Computed values

1. InGa6P7 in Imm2, neutral Ga vacancy (site 3 of 3), 28-atom cell, from the pure elements: DFT (LDA) (remark: doubtful: it includes the strain energy of another functional's geometry) defect formation enthalpy ΔH_f 4.40 eV
2. ScLuMgB6 in No. 187: AM05 (remark: doubtful: it includes the strain energy of another functional's geometry) ΔE_f -0.56 eV atom⁻¹
3. Ni4CoFe5 in No. 123, (110) facet, 5.2 Å thick film: HSE12s density of states within about 0.2 eV of the Fermi energy 0.185 states/eV per atom, highest spin moment of any atom 3.488 Bohr magnetons
4. Ni4La3Si2 in No. 12, (010) facet, 6.0 Å thick film: SevenNet-0 (machine-learned potential) γ_surf 1.07 J/m2
5. ZnHgS2 in No. 8, (010) facet, 9.8 Å thick film: hybrid DFT (HSE06) mean distance to the closest neighbouring atom 2.363 Å, height difference between the highest and lowest nuclei in the film 8.435 Å, minimum interatomic distance 2.270 Å
6. CdAt2 in No. 164, 2D form, 2 ML: HSE06+D3 E_vac − E_CBM 3.81 eV
7. LaRuPd2Al4 in R-3m, neutral Al-on-Ru antisite, 32-atom cell: MS0 density of states within about 0.4 eV of the Fermi energy 0.417 states/eV per atom
8. Al3Cu3Ni2 in No. 189, (10-10) facet, 11.2 Å thick film: EAM (force field) γ_surf 1.40 J/m2
9. Hf6C5 in No. 166, neutral point defect Hf_i, 33-atom supercell: DFT (r2SCAN) maximum atomic displacement in the host lattice 0.458 Å
10. PdEuGe3 in No. 107, (100) facet, 8.9 Å thick film: DFT (r2SCAN) magnetic moment 1.37 μB per atom
11. AgGeSeS2 in No. 12: rVV10 V/N 23.8 Å³/atom
12. ZnSc4 in No. 139, (101) facet, 6.4 Å thick film: DFT (r2SCAN) E_vac − E_F 2.91 eV
13. Ti2WZr2C5 in No. 160, neutral point defect V_W, 40-atom supercell, referenced to the pure elements: DFT (r2SCAN) defect formation enthalpy ΔH_f 4.41 eV
14. AlInP2 in No. 122: hybrid DFT (HSE06) calculated E_g 2.37 eV; vs experiment: Al0.5In0.5P (alloy, F-43m): smallest direct gap 2.61 eV (film, 6e+17 carriers per cm³, p-type cladding layer in laser structure, photoreflectance)
15. SiSbSe3 in No. 148, 2D form, 1-layer-thick film: PBEsol+D3 hole effective mass m_h* harmonically averaged over directions 0.660 mₑ
16. ZrAl4SiO10 in No. 38: MACE-MPA-0 (machine-learned potential) ΔE_f -3.10 eV atom⁻¹
17. ZnBa2NAs in No. 11: hybrid DFT (HSE06) minimum interatomic distance 1.927 Å
18. Y4Fe4InGa in C2/m: DFT-PBEsol V/N 19.4 Å³/atom
19. SnHfS4 in No. 12, neutral point defect S_i, 36-atom supercell, referenced to the pure elements: rVV10 defect formation enthalpy ΔH_f 0.60 eV
20. PtIr2Co3Ti2 in No. 12: DFT-PBEsol density of states within about 0.4 eV of the Fermi energy 1.035 states/eV per atom, VRH shear modulus G 158.1 GPa, modulus of elasticity (Hill average) 397.4 GPa, maximum zone-centre phonon frequency ω_max of the modelled cell 296.1 1/cm, energy of mixing ΔE_mix (reference states: Ti2Co3Ir3 and Ti2Co3Pt3, both in space group R-3m) -2.588 meV per atom, Poisson's ratio (Voigt–Reuss–Hill average) 0.257
21. SnInPd4Ca2, film, in (10-10) orientation,, t ≈ 8 Å, outermost Ca atoms replaced with Eu: hybrid DFT (HSE06) density of states within about 0.2 eV of the Fermi energy 0.407 states/eV per atom, spin polarization near the Fermi level -3.08 %, highest spin moment of any atom 6.977 Bohr magnetons
22. PdAl2 in Pnma, Ge substituting for Al (10-fold site), 1 in 16: MS-B86bl density of states within about 0.4 eV of the Fermi energy 0.242 states/eV per atom
23. rubidium iron molybdate (RbFeMo2O8) in No. 147: DFT (r2SCAN) (remark: not the ground state) magnetic moment 0.42 μB per atom
24. Cs4KCuO2Se in P4/mmm, neutral Cs-on-K antisite, 36-atom cell, from the pure elements: r2SCAN+D3(BJ) defect formation enthalpy ΔH_f 0.05 eV